Compound  Symmetry  System  Theory  Remark  Surface energy [J/m2]
Na2SnSe2S(110) surface  C2/m  -  r2SCAN  -  0.37
Cs3Ag3Sb2(0001) surface  R-3m  -  r²SCAN+rVV10  may be polar  0.40
ScInTiO5  Pnma  (101) surface  r2SCAN  -  0.84
CaMgSnTe3(01-13) surface  P3m1  -  r²SCAN+rVV10  -  0.43
Tm3Ru  Pnma  (011) surface  r2SCAN  -  1.25
ScAsS  P4/nmm  (101) surface  r²SCAN+rVV10  -  0.79
Ti3Re2AlB4(10-18) surface  P63/mmc  -  r2SCAN  -  2.65
ScNbFeAl3(01-12) surface  R-3m  -  r2SCAN  -  1.78
NbAgHg  Cmme  (001) surface  r2SCAN  -  0.43
CoNi12Ga2Sb(101) surface  I4/mmm  -  r2SCAN  -  1.95
La4Sc4PSe10Br(001) surface  P1  -  r2SCAN  may be polar  0.59
LaZn3P3(21-30) surface  P63/mmc  -  r²SCAN+rVV10  -  0.93
hexagonal Pd2Ge  P-62m  (30-32) surface  r2SCAN  -  1.33
NaSc2HfTaN5  Cm  (31-2) surface  r2SCAN  -  1.28
MoB  Pnma  (001) surface  r2SCAN  -  3.08
TlCaPb2SnV3O12(001) surface  P-1  -  r2SCAN  -  0.23